Computed values

When As<sub>5</sub>P<sub>3</sub> (P1) is calculated with rVV10, the shear modulus (Hill average) is 15.83 GPa, the Young's modulus (Hill average) is 40.77 GPa, the highest zone-centre vibration of the computed cell is 341.1 cm⁻¹, the energy of mixing from P and As in the Cmce structure is 35.49 meV/atom and the Poisson's ratio (Hill average) is 0.288. When Pb<sub>6</sub>Te<sub>3</sub>SeBr<sub>4</sub> (P1) is calculated with PET-MAD-S 1.6 (machine-learned potential), the shear modulus (Hill average) is 8.23 GPa, the Young's modulus (Hill average) is 20.64 GPa, the highest zone-centre vibration of the computed cell is 130.8 cm⁻¹, the energy of mixing from Pb3Te2Br2 and Pb3Se2Br2 in the C2/m structure is 4.009 meV/atom, the Poisson's ratio (Hill average) is 0.254 and the longitudinal speed of sound in a polycrystal is 1.986 km/s. We ran PET-MAD-S 1.6+D3(BJ) (machine-learned potential) on CsKS (P4/nmm) and found that its shear modulus (Hill average) is 8.55 GPa, its Young's modulus (Hill average) is 22.22 GPa, its elastic constant C11 is 32.24 GPa, its elastic constant C12 is 6.67 GPa, its elastic constant C13 is 14.63 GPa and its elastic constant C33 is 31.52 GPa. We ran PET-MAD-S 1.6 (machine-learned potential) on V<sub>4</sub>Mo (R-3m) and found that its shear modulus (Hill average) is 44.00 GPa, its Young's modulus (Hill average) is 120.6 GPa, its elastic constant C11 is 211.3 GPa, its elastic constant C12 is 123.1 GPa, its elastic constant C13 is 131.0 GPa and its elastic constant C33 is 201.7 GPa. When VRh<sub>4</sub>Pt<sub>4</sub> (I4/mmm) is calculated with PET-OMat-S (machine-learned potential), the shear modulus (Hill average) is 122.2 GPa, the Young's modulus (Hill average) is 314.5 GPa, the elastic constant C11 is 413.8 GPa, the elastic constant C12 is 130.8 GPa, the elastic constant C13 is 188.7 GPa and the elastic constant C33 is 367.0 GPa. We ran PET-MAD-S 1.6 (machine-learned potential) on Hf<sub>5</sub>Se<sub>4</sub> (I4/m) and found that its shear modulus (Hill average) is 45.23 GPa, its Young's modulus (Hill average) is 115.2 GPa, its elastic constant C11 is 118.2 GPa, its elastic constant C12 is 73.58 GPa, its elastic constant C13 is 53.67 GPa and its elastic constant C33 is 168.1 GPa. We ran DFT (PBEsol) on CsFeGaF<sub>6</sub> (P312) and found that its shear modulus (Hill average) is 10.24 GPa, its Young's modulus (Hill average) is 28.03 GPa, its elastic constant C11 is 66.41 GPa, its elastic constant C12 is 46.49 GPa, its elastic constant C13 is 19.35 GPa and its elastic constant C33 is 40.28 GPa. We ran PET-OMat-S (machine-learned potential) on CrIr2 (P-62m) and found that its shear modulus (Hill average) is 152.4 GPa, its Young's modulus (Hill average) is 394.6 GPa, its elastic constant C11 is 531.9 GPa, its elastic constant C12 is 234.9 GPa, its elastic constant C13 is 198.1 GPa and its elastic constant C33 is 560.8 GPa. We ran PET-OMAD-S (machine-learned potential) on Pb6Se5Te (P-3m1) and found that its shear modulus (Hill average) is 21.70 GPa, its Young's modulus (Hill average) is 56.30 GPa, its elastic constant C11 is 75.37 GPa, its elastic constant C12 is 24.55 GPa, its elastic constant C13 is 39.51 GPa and its elastic constant C33 is 58.75 GPa. When MgHf<sub>3</sub>Ti<sub>2</sub>Ni<sub>6</sub> (Immm) is calculated with MACE-MPA-0 (machine-learned potential), the shear modulus (Hill average) is 37.83 GPa, the Young's modulus (Hill average) is 103.0 GPa, the highest zone-centre vibration of the computed cell is 273.5 cm⁻¹, the energy of mixing from MgTi5Ni6 and MgHf5Ni6 in the Immm structure is -0.449 meV/atom, the Poisson's ratio (Hill average) is 0.362 and the longitudinal speed of sound in a polycrystal is 4.355 km/s. We ran PET-MAD-S 1.6 (machine-learned potential) on Rb3Na2AuSb2 (R-3m) and found that its shear modulus (Hill average) is 9.51 GPa, its Young's modulus (Hill average) is 24.48 GPa, its elastic constant C11 is 33.91 GPa, its elastic constant C12 is 13.33 GPa, its elastic constant C13 is 8.55 GPa and its elastic constant C33 is 43.83 GPa. When Ni4Au2Cu3 (C2/m) is calculated with MACE-MPA-0 (machine-learned potential), the shear modulus (Hill average) is 53.65 GPa, the Young's modulus (Hill average) is 143.9 GPa, the highest zone-centre vibration of the computed cell is 210.8 cm⁻¹, the Poisson's ratio (Hill average) is 0.341, the longitudinal speed of sound in a polycrystal is 4.348 km/s and the transverse speed of sound in a polycrystal is 2.136 km/s. We ran PET-MAD-S 1.6 (machine-learned potential) on Ag<sub>2</sub>BiInS<sub>4</sub> (Pmn2<sub>1</sub>) and found that its shear modulus (Hill average) is 8.56 GPa, its Young's modulus (Hill average) is 23.90 GPa and its Poisson's ratio (Hill average) is 0.397. We ran PET-OMAD-S (machine-learned potential) on BaMg<sub>2</sub>Bi<sub>2</sub> (I4/mmm) and found that its shear modulus (Hill average) is 15.32 GPa, its Young's modulus (Hill average) is 39.56 GPa, its elastic constant C11 is 64.97 GPa, its elastic constant C12 is 11.65 GPa, its elastic constant C13 is 17.78 GPa and its elastic constant C33 is 59.78 GPa. When AgAu3Sb4Te4 (Cm) is calculated with PET-OMat-S (machine-learned potential) (remark: doubtful: it relaxed to a cell whose proportions differ from the given one's by over 8%), the shear modulus (Hill average) is 14.60 GPa, the Young's modulus (Hill average) is 36.52 GPa, the highest zone-centre vibration of the computed cell is 173.0 cm⁻¹, the energy of mixing from AgSbTe and AuSbTe in the C2/m structure is 2.184 meV/atom, the Poisson's ratio (Hill average) is 0.251 and the longitudinal speed of sound in a polycrystal is 2.327 km/s. When Pt6CoAl2 (Fmmm) is calculated with PET-OMat-S (machine-learned potential), the shear modulus (Hill average) is 65.78 GPa, the Young's modulus (Hill average) is 177.8 GPa, the highest zone-centre vibration of the computed cell is 322.2 cm⁻¹, the Poisson's ratio (Hill average) is 0.351, the longitudinal speed of sound in a polycrystal is 4.208 km/s and the transverse speed of sound in a polycrystal is 2.014 km/s.